When KAcPo₂ (No. 164) is calculated with DD-RSH-CAM with spin-orbit coupling, the computed difference between the lowest direct and fundamental band gaps (E_dir − Eg) in DD-RSH-CAM is 0.35 eV. When Mo₂CF₂ (No. 164) is calculated with DD-RSH-CAM with spin-orbit coupling, the computed difference between the lowest direct and fundamental band gaps (E_dir − Eg) in DD-RSH-CAM is 0.05 eV.